We ran hybrid DFT (HSE06) on trigonal GaAl6BN8 in P3m1 (constrained to the InAl6BN8 lattice) and found that its theoretical band-gap energy is 4.56 eV. We ran v2-sregTM on monoclinic Ta2NiAs in P2_1/m and found that its theoretical band-gap energy is 0.00 eV. When orthorhombic Ba4SrMgN2Bi2 in Cmmm is calculated with hybrid DFT (HSE06), the theoretical band-gap energy is 0.21 eV. When rhombohedral NiGeO3 in R32 (ordered R32 structure with 75% unlike-atom pairs) is calculated with hybrid DFT (HSE06), the theoretical band-gap energy is 3.53 eV. When rhombohedral YSc2Al2N5 in R3m (biaxially strained by -2% in the (0001) plane) is calculated with LAK, the theoretical band-gap energy is 0.71 eV. We ran HSEsol on rocksalt vanadium(III) nitride (at 8 gigapascals) and found that its theoretical band-gap energy is 0.00 eV. Experiment gives VN (NaCl type, Fm-3m) at ambient pressure a band gap of 0 eV (a metal, no gap). When LaClAt2 in R3m is calculated with M11, the theoretical band-gap energy is 7.49 eV. When TaMnNi2 in P4/mmm is calculated with WC, the theoretical band-gap energy is 0.00 eV. We ran SOGGA11 on triclinic C18H18Cl2N2O2 in P-1 (biaxially strained by -1% in the (010) plane) and found that its theoretical band-gap energy is 3.17 eV. We ran DFT (r2SCAN) on monoclinic CoNiAgSb4 in C2/m (biaxially strained by +0.5% in the (010) plane) and found that its theoretical band-gap energy is 0.00 eV. We ran optB88-vdW on rhombohedral Pd3Te8 in R-3 and found that its theoretical band-gap energy is 0.00 eV. When trigonal Au3Ag4Co2In3 in P3m1 is calculated with hybrid DFT (HSE06), the theoretical band-gap energy is 0.00 eV. We ran BEEF-vdW on tetragonal FeCoAl in I4mm (constrained to the FeCoGa lattice) and found that its theoretical band-gap energy is 0.00 eV. When monoclinic TaW2ReS8 in Cm is calculated with DFT (LDA), the theoretical band-gap energy is 0.00 eV. When trigonal Ti3Si5C8 in P3m1 (ε_biax = +2% in the (11-20) plane, all other strains zero) is calculated with hybrid DFT (HSE06), the theoretical band-gap energy is 1.39 eV. We ran DFT (r2SCAN) on monoclinic ScBr2I in C2/m (biaxially strained by +1.2% in the (001) plane) and found that its theoretical band-gap energy is 2.91 eV. We ran r2SCAN-L on orthorhombic Co5Si3 in Cmmm and found that its theoretical band-gap energy is 0.00 eV. We ran DFT-PBEsol on tetragonal Y4Ni3Pt in P4/mmm (constrained to the Y4Rh3Pt lattice) and found that its theoretical band-gap energy is 0.00 eV. We ran hybrid DFT (HSE06) on tetragonal lithium aluminium oxide (LiAlO2) in I-42d and found that its theoretical band-gap energy is 6.99 eV. We ran hybrid DFT (HSE06) on MgZn6Te7 in R3m (+1.5% biaxial strain in the (11-20) plane) and found that its theoretical band-gap energy is 2.08 eV. When tetragonal PtRhNiAl3 in P4mm (under uniaxial strain of -2.4% in the [110] direction) is calculated with HISS+SOC, the theoretical band-gap energy is 0.00 eV. We ran DFT (r2SCAN) on orthorhombic Sn3Si5 in Pmm2 (constrained to the Ge3Si5 lattice) and found that its theoretical band-gap energy is 0.00 eV. We ran DFT-PBEsol on trigonal WMoSe6 in P3m1 and found that its theoretical band-gap energy is 0.00 eV. When triclinic C10H10O4Te2 in P-1 (at 1 gigapascals) is calculated with DD-r2SCANH, the theoretical band-gap energy is 4.33 eV.